DFT results

Q: What does PET-OMAD-S (machine-learned potential) give for the (001) surface of HgSb4 (P21/c) (9.5 Å film)?
A: The γ_surf is 0.34 J m-2.

Task: estimate the PBE+D3(BJ) result for a sheet of ZrSnSSe3 (Cm) (1 layer).
Answer: cleaving energy 0.37 J m-2

Q: What does DFT (PBE) give for Fe2 Pd1 Pt1 (Pmmm, orthorhombic)?
A: The magnetic moment is 1.62 μB/atom.

Task: estimate the DFT (PBE) result for magnesium substituting for sodium (site 2 of 2) in ordered NaTa0.5Nb0.5O3 (R3, rhombohedral) (1/6 substitution).
Answer: a-axis lattice constant 5.482 Å, c-axis length 13.87 Å, doped-site bond distance d_avg, averaged over the 6 nearest neighbours 2.221 Å and volume change per atom -1.930 %

Q: What does DFT (PBE) give for Ag1 Br1 Cl3 Li3 (100) (I4mm, tetragonal) (10.3 Å thick film)?
A: The ionization energy is 5.89 eV.

Q: What does PET-OMat-S+D3(BJ) (machine-learned potential) give for zinc-blende cuprous chloride (110) (5.6 Å thick film)?
A: The γ_surf is 0.18 J m-2.

Q: What does DFT-LDA give for AlIn2Ga5As8 (Cm)?
A: The volume per atom is 23.5 Å³/atom.

Q: What does DFT (PBE) give for tantalum substituting for niobium in δ′-niobium mononitride (1/18 substitution)?
A: The energy of substitution is 0.12 eV.

Task: estimate the MACE-MPA-0 (machine-learned potential) result for a neutral vacant nitrogen site (site 8 of 8) in ordered SnGe0.5Si1.5N4 (Pm, monoclinic) (28-atom cell, μi = μi(pure element)).
Answer: defect formation enthalpy ΔHf 4.20 eV

Q: What does PET-MAD-S 1.6 (machine-learned potential) give for Al2 As5 Ga4 In2 N3 (Pm, monoclinic)?
A: The volume per atom is 18.8 Å³/atom.

Q: What does MACE-MPA-0 (machine-learned potential) give for NiHgAl4 (R-3m)?
A: The bulk elastic modulus is 82 GPa.

Task: estimate the DFT-LDA result for the (11-20) surface of BaSi2 (P6/mmm) (10.2 Å film).
Answer: ⟨dNN⟩ 2.700 Å, vertical distance between the film's topmost and bottommost nuclei 8.652 Å and separation of the closest pair of atoms 2.342 Å